First-principles data

MACE-MPA-0+D3(BJ) (machine-learned potential) run on stannite-type Cu2HgGeS4, under +1.12% shear between [001] and [110] finished: min. optical phonon freq. at Γ (imag. as negative) = 35.55 cm^-1
HSE run on YScPd2 (Fm-3m) finished: bulk modulus = 102 GPa
BEEF-vdW run on Ba2Y2O5 (C2/m) finished: min. optical phonon freq. at Γ (imag. as negative) = 79.50 cm^-1
r2SCAN+rVV10 run on ordered Hf0.5Zr0.5Se1.5Te0.5 (P3m1), ε_biax = +2% in the (0001) plane finished: relative change in the (0001) interplanar spacing = -1.022 %
HSE run on ordered Mo0.375W0.625 (Pmm2) finished: computed E_g = 0.00 eV
TASK run on ordered In0.5Al0.5P (P-4m2) finished: computed E_g = 2.34 eV; vs measured: In0.5Al0.5P (alloy, F-43m): smallest direct gap 2.61 eV (film, 6e+17 carriers per cm³, p-type cladding layer in laser structure, photoreflectance)
PET-OMat-S (machine-learned potential) run on Cu2Si (Fm-3m) (remark: without LO-TO splitting) finished: maximum zone-center phonon frequency (no LO-TO splitting) = 325 cm^-1
GGA-PBEsol run on SrMoF6 (P312), under biaxial strain of +1.6% in the (11-20) plane, other dimensions fixed finished: net magnetic moment μ = 0.25 Bohr magnetons per atom
rSCAN run on As4SOSe4 (Cm) (remark: doubtful: it includes the strain energy of another functional's geometry) finished: formation energy per atom = -0.23 eV atom⁻¹
SevenNet-0 (machine-learned potential) run on Ba3Sc4O9 (R-3m) finished: single-crystal elastic constant C44 = 40.75 GPa, ν_VRH = 0.281, longitudinal sound velocity v_l (polycrystalline) = 6.237 km s⁻¹, aggregate shear-wave velocity V_S = 3.442 km s⁻¹, Θ_D (elastic) = 464.7 K
HSE run on ZrGe2CuN (P4/mmm) finished: mean atomic volume = 15.7 Å3/atom
GGA-PBEsol run on SrAuIn2Ge (I4mm) finished: min. optical phonon freq. at Γ (imag. as negative) = 53.76 cm^-1, ρ_ab (phonon-limited, 300 K) = 13.87 μΩ·cm, 300 K lattice-scattering resistivity along c = 42.91 μΩ·cm, electron-phonon coupling constant λ = 0.323, electronic mean free path at room temperature = 13.32 nm
HSE run on RbC2O2 (C2/m), on the lattice of CsC2O2 finished: computed E_g = 4.28 eV
r²SCAN run on Ac2O3 (P-3m1), at 12 GPa (remark: without LO-TO splitting) finished: maximum zone-center phonon frequency (no LO-TO splitting) = 449 cm^-1
GFN1-xTB (tight binding) run on Al3P2As (Imm2) finished: G_VRH = 35.41 GPa, VRH Young's modulus = 90.80 GPa, ν_VRH = 0.282, empirical-model Hv = 5.347 GPa, longitudinal sound velocity v_l (polycrystalline) = 6.439 km s⁻¹, aggregate shear-wave velocity V_S = 3.547 km s⁻¹
rVV10 run on Sn2TiSiO6 (R3) (remark: doubtful) finished: m_e* = 1.31 mₑ
HSE run on Y3PdAg2 (P4/mmm) finished: min. optical phonon freq. at Γ (imag. as negative) = 55.71 cm^-1
GGA-PBEsol run on Sr3AsP (P3m1) finished: mean atomic volume = 30.5 Å3/atom
GGA-PBEsol run on Na2PbCdCl6 (R3) finished: formation energy per atom = -1.43 eV atom⁻¹
GGA-PBEsol run on In3AlP2As2 (Cmm2) finished: computed E_g = 0.63 eV
r²SCAN run on NbGe2 (Fddd) finished: mean atomic volume = 16.3 Å3/atom
LDA run on LiVF6 (Fm-3m) finished: computed E_g = 3.08 eV
GGA-PBEsol run on CuNbO3 (C2/m), ε_biax = -3% in the (100) plane (remark: doubtful) finished: average electronic part of the relative permittivity = 6.619, orientationally averaged refractive index in the long-wavelength limit = 2.573
vdW-DF-cx run on CdSc4C2S (P-6m2), cell parameters taken from MgSc4C2S finished: density of states N(E) averaged over approximately E_F ± 0.2 eV = 0.566 states/eV per atom